Computed values

Rh4GaGe3 in R3; r²SCAN; Rh-4d N(E_F) per eV per Rh atom 0.87; Ga-4s N(E_F) per eV per Ga atom 0.048; Ga-4p N(E_F) per eV per Ga atom 0.22; Ge-4s N(E_F) per eV per Ge atom 0.069; Ge-4p N(E_F) per eV per Ge atom 0.27
AuCrTi2 in No. 123; r²SCAN; Ti-3d N(E_F) per eV per Ti atom 0.87; Cr-3d N(E_F) per eV per Cr atom 0.74; Au-5d N(E_F) per eV per Au atom 0.17
CoNiZr2 in No. 2; r²SCAN; Zr-4d N(E_F) per eV per Zr atom 0.74; Co-3d N(E_F) per eV per Co atom 0.54; Ni-3d N(E_F) per eV per Ni atom 0.36
Fe9HfZr2 in No. 166; r²SCAN; Hf-5d N(E_F) per eV per Hf atom 0.35; Zr-4d N(E_F) per eV per Zr atom 0.34; Fe-3d N(E_F) per eV per Fe atom 0.31
Mn3SeI7 in P3m1; r2SCAN+U+rVV10; Mn-3d N(E_F) per eV per Mn atom 0.25; Se-4p N(E_F) per eV per Se atom 1.02; I-5p N(E_F) per eV per I atom 0.72
TaNbMo2 in P4/mmm; r²SCAN; Ta-5d N(E_F) per eV per Ta atom 0.36; Nb-4d N(E_F) per eV per Nb atom 0.35; Mo-4d N(E_F) per eV per Mo atom 0.52
Au3Cd5 in No. 140; r²SCAN; Au-5d N(E_F) per eV per Au atom 0.024; Cd-4d N(E_F) per eV per Cd atom 0.003
In2RhRu in No. 123; r²SCAN; Ru-4d N(E_F) per eV per Ru atom 0.69; Rh-4d N(E_F) per eV per Rh atom 0.53; In-5s N(E_F) per eV per In atom 0.007; In-5p N(E_F) per eV per In atom 0.10
La3Sb2P in Fddd; r2SCAN+rVV10; La-5d N(E_F) per eV per La atom 0.060; La-4f N(E_F) per eV per La atom 0.015; Sb-5s N(E_F) per eV per Sb atom 0.00; Sb-5p N(E_F) per eV per Sb atom 0.072; P-3p N(E_F) per eV per P atom 0.032
La6CoRu2 in P21/c; r²SCAN; La-5d N(E_F) per eV per La atom 0.77; La-4f N(E_F) per eV per La atom 0.067; Co-3d N(E_F) per eV per Co atom 0.36; Ru-4d N(E_F) per eV per Ru atom 0.30
N5NbY4 in No. 79; r²SCAN; Y-4d N(E_F) per eV per Y atom 0.24; Nb-4d N(E_F) per eV per Nb atom 1.09; N-2p N(E_F) per eV per N atom 0.12
CuO6Pt2Rh in No. 65; r2SCAN+U; Cu-3d N(E_F) per eV per Cu atom 0.51; Pt-5d N(E_F) per eV per Pt atom 0.17; Rh-4d N(E_F) per eV per Rh atom 1.68; O-2p N(E_F) per eV per O atom 0.14
IrSc3Te2Zr3 in No. 189; r²SCAN; Sc-3d N(E_F) per eV per Sc atom 1.21; Zr-4d N(E_F) per eV per Zr atom 1.00; Ir-5d N(E_F) per eV per Ir atom 0.53; Te-5s N(E_F) per eV per Te atom 0.011; Te-5p N(E_F) per eV per Te atom 0.051
Zr2Co2Pd in P4/mbm; r²SCAN; Zr-4d N(E_F) per eV per Zr atom 0.69; Co-3d N(E_F) per eV per Co atom 0.40; Pd-4d N(E_F) per eV per Pd atom 0.14
Al2CrPd in No. 123; r²SCAN; Cr-3d N(E_F) per eV per Cr atom 0.39; Pd-4d N(E_F) per eV per Pd atom 0.15; Al-3p N(E_F) per eV per Al atom 0.18
Am2Cl8Cs in No. 12; r2SCAN+rVV10; Am-6d N(E_F) per eV per Am atom 0.017; Am-5f N(E_F) per eV per Am atom 2.14; Cl-3p N(E_F) per eV per Cl atom 0.31